LAK on r2SCAN geometries run on amorphous oxide of In and Zn in the atomic ratio 1:2, Zn atom (bonded to 4 O; 3.87 Å from the defect) at an O vacancy holding one H (charge -1; as H on metal; the missing O was bonded to 4 In; nearest metals In at 1.9 Å, In at 2.2 Å, In at 2.3 Å, In at 2.7 Å and Zn at 2.9 Å) (remark: such values missed their lab check; a learned potential made the glass; it may ionize in a larger cell; metals trap two of the electrons, and in HSE06 such forms are almost never as stable as charge +1) finished: electric quadrupole interaction constant C_Q(⁶⁷Zn) = -17.2 MHz
B3LYP-D4/C-PCM with no outer waters run on water-solvated [Au(NH3)(OH)] complex, linear, singlet finished: Au-NH3 coordination bond length = 2.066 Å, Au–OH bond length = 2.015 Å
PBE0-D3(BJ)//ωB97X-D3(BJ) run on gas-phase dissociative electron attachment e⁻ + C6H5F → C6H4F⁻ (SMILES Fc1[c]cccc1) + H, parent molecule: fluorobenzene (remark: not checked against measurements) finished: 0 K thermochemical threshold energy = 3.21 eV
DD-PBE0 run on interstitial O in non-crystalline In-Ga oxide of metal ratio In:Ga = 1:5, at a site where it rests at charge 0 as a peroxide ion, with O bonded to Ga at 1.99 Å, Ga at 2.07 Å, and O bonded to Ga at 1.88 Å, Ga at 2.34 Å, Fermi level at the conduction band minimum, against ½O2 (remark: a learned potential made the glass; not checked against measurements, and a related check on crystals missed; one site in one model) finished: formation energy in charge state 0 = 1.04 eV, formation energy in charge state -2 = -3.86 eV